When a freestanding sheet of Zr3TiSe8 is calculated with HSE06 (remark: doubtful: it includes the strain energy of another functional's geometry), the E_mix (reference: TiSe2 and ZrSe2 sheets of the same type) is 16.35 meV/atom.